First-principles data

harmonic phonons (r2SCAN+U, with PBEsol+U's Born charges) gives alpha-Fe2O3 (R-3c) a r2SCAN+U rms vibrational amplitude of Fe per Cartesian direction at 298 K of 0.064 Å and a phonon band centre of Fe (r2SCAN with a Hubbard U correction) of 249 cm⁻¹.